Simulation summary

Q: What does r2SCAN+rVV10 give for a film of monoclinic Pd<sub>7</sub>Se<sub>2</sub>(10-1) on CdSb-type ZnAs(100)?
A: The d<sub>min</sub> (film–substrate) is 2.42 Å and the dipole potential step across the interface is -0.17 eV.